Ag16 Ge7 Mg8 Pb1 Se32 (P-4) by HSEsol => computed energy band gap 1.3 eV
Cs2 F4 Sn1 (Pnma) by HSE06 => computed energy band gap 3.2 eV
Li5RhPd4In6 (F-43m) by HSE06 => computed energy band gap 0.0 eV
Bi1 O3 Sc1 (I4/m) by r2SCAN => computed energy band gap 2.0 eV
S4 Te2 W3 (C2/c) by HSE06 => computed energy band gap 1.4 eV
Al1 As1 Ge1 O6 (P1) by G0W0 with spin-orbit coupling => computed energy band gap 6.9 eV
BiGeTe2I (R3m) by r2SCAN+D4 => computed energy band gap 1.4 eV
Ga1 Na1 Se2 (I4/mcm), start: r²SCAN by GW (G0W0@r2SCAN) => computed energy band gap 3.2 eV